Calculations on LiB in #194 with hybrid DFT (HSE06) yield a calculated band gap E<sub>g</sub> of 0.0 eV.
With evGW0@r2SCAN, we obtain for MnAl<sub>2</sub>Te<sub>4</sub> in #121 a calculated band gap E<sub>g</sub> of 2.6 eV.
With GAM, we obtain for Hg<sub>4</sub>ZnSe<sub>2</sub>Te<sub>3</sub> in #160 (-3% biaxial strain in (11-20), no Poisson relaxation) a calculated band gap E<sub>g</sub> of 0.0 eV.
Calculations on Sr<sub>6</sub>GeO<sub>8</sub> in #225 with hybrid DFT (HSE06) yield a calculated band gap E<sub>g</sub> of 3.2 eV.